Formula  Symmetry  Method  Average volume per atom [Å³/atom]
Ca2CuInP2  P-6m2, No. 187  r2SCAN+SOC  21.6